Calculated properties

Calculations on F5 Li9 O4 Pd2 in Immm with r2SCAN+rVV10 yield a magnetic moment of 0.00 Bohr magnetons per atom.